Calculated properties

formula & method & result \\
\hline
P for Ge in the film (site 2, with 3 Ti and 3 Si as neighbours) at a contact of amorphous Ti0.50(Si,Ge)0.50 on Si0.5Ge0.5, sample 17 & HSE06 + spin-orbit coupling & dopant segregation energy referenced to the bulk -1.39 eV; change in electron barrier height (ΔΦB,n) 0.0795 eV \\
a-Ti0.50(Si,Ge)0.50/Si0.5Ge0.5 junction with Si replaced by Se at site 1 of the amorphous layer (neighbors: 4 Ti + 3 Si, sample 4) & r2SCAN (VASP, relaxed) & dopant segregation energy referenced to the bulk -2.14 eV; change in electron barrier height (ΔΦB,n) 0.0825 eV; volume change on adding the dopant 7.29 Å^3 \\
substitutional Sb on Si site 13 (6 Ti and 1 Si neighbors) in the film of the amorphous Ti0.50Si0.50/Si contact (sample 8) & r2SCAN (VASP, relaxed) & dopant segregation energy referenced to the bulk -1.14 eV; change in electron barrier height (ΔΦB,n) -0.0189 eV; volume change on adding the dopant 3.62 Å^3 \\
S_Si in the amorphous layer of the a-Ti0.50(Si,Ge)0.50/Si0.5Ge0.5 contact (wide sample 6, site 1, neighbors: 3 Ge + 1 Si) & HSE06 + spin-orbit coupling & dopant segregation energy referenced to the bulk -2.21 eV; change in electron barrier height (ΔΦB,n) -0.186 eV \\
substitutional B at the Ge site with 7 Ti and 1 Si neighbours (site 9) in the amorphous layer of the a-Ti0.33(Si,Ge)0.67/Si0.5Ge0.5 contact (sample 2) & PET-MAD (a learned potential, unrelaxed) & dopant segregation energy referenced to the bulk -0.313 eV \\
substitutional As on Si site 1 (1 Ti and 3 Si neighbors) in the film of the amorphous Ti0.50Si0.50/Si contact (sample 4) & r2SCAN (VASP, relaxed) & dopant segregation energy referenced to the bulk -0.736 eV; change in electron barrier height (ΔΦB,n) -0.042 eV; volume change on adding the dopant 2.05 Å^3 \\
substitutional B on Si site 5 (8 Ti and 1 Si neighbors) in the film of the amorphous Ti0.50Si0.50/Si contact (sample 3) & PET-MAD (a learned potential, unrelaxed) & dopant segregation energy referenced to the bulk -0.181 eV \\
silicon contacted by amorphous Ti0.50Si0.50 (sample 10) with In in place of Si at site 1 of plane 2 (4 neighboring Si atoms) & r2SCAN (VASP, relaxed, force limit: 0.01, spin orbit: False) & dopant segregation energy referenced to the bulk -0.651 eV; change in electron barrier height (ΔΦB,n) 0.242 eV; volume change on adding the dopant 6.61 Å^3 \\
arsenic dopant replacing germanium at film site 1, next to 3 Ge and 1 Si atoms, in sample 17 of an amorphous Ti0.50(Si,Ge)0.50 contact to Si0.5Ge0.5 & PET-MAD (a learned potential, unrelaxed) & dopant segregation energy referenced to the bulk -0.332 eV \\
antimony dopant occupying germanium site 4 in atomic plane 3, surrounded by 1 Ti, 1 Ge and 3 Si atoms, in sample 4 of the interface between Si0.5Ge0.5 and amorphous Ti0.33(Si,Ge)0.67 & r2SCAN (VASP, relaxed) & dopant segregation energy referenced to the bulk -0.388 eV; change in electron barrier height (ΔΦB,n) -0.203 eV; volume change on adding the dopant 4.50 Å^3 \\
Ga for Ge in the film (site 4, with 3 Ti, 2 Ge and 2 Si as neighbours) at a contact of amorphous Ti0.33(Si,Ge)0.67 on Si0.5Ge0.5, sample 3 & PET-MAD (a learned potential, unrelaxed) & dopant segregation energy referenced to the bulk -0.173 eV \\